First-principles data

Task: estimate the rVV10 result for BI3 (P63/m) (at 4 GPa).
Answer: min. optical phonon freq. at Γ (imag. as negative) 45.90 cm^-1